r2SCAN+U predicts that MnCr2VO8 (Cmmm) has a mean interband ε2 from 800 to 2500 nm of 4.7.